gaseous MgMe(NH2), name: amido(methyl)magnesium by ωB97M-V without VV10//ωB97X-D3(BJ) => dipole moment 0.18 D
gaseous HfCl4(thf), thf: tetrahydrofuran by PBE0-D3(BJ) => dipole moment 6.99 D, HOMO energy -8.63 eV, theoretical HOMO-LUMO gap 7.06 eV, zero-point energy 326.3 kJ/mol, standard entropy at 298 K 507 J/(mol K), harmonic wavenumber of the strongest infrared band 368 cm-1
an isolated pair of neutral Nb and W atoms, lowest electronic state found, positive if the W end is positive by scalar-relativistic r2SCAN => dipole moment (0.35 Å apart) -1.33 D, dipole moment (0.4 Å apart) -2.62 D, dipole moment (0.45 Å apart) 0.11 D, dipole moment (0.5 Å apart) -1.12 D, dipole moment (0.6 Å apart) -3.04 D, dipole moment (0.7 Å apart) -5.51 D
gaseous AlC13H29N2O2, the monomer of Al2(C12H26N2O2)2(Me)2 (C12H26N2O2 has SMILES CN(C)CCN(CC(C)(C)[O-])CC(C)(C)[O-]), from the crystal with space group P21/c, 2 formula units per primitive cell by rev-vdW-DF2 => dipole moment 6.11 D